Calculated properties

- GaB3N4 in #44, pressurized to 8 GPa: HSE06@PBE computed electronic band gap 2.17 eV
- Nb5C4N in #166, pressurized to 10 GPa: DFT (r2SCAN) computed electronic band gap 0.00 eV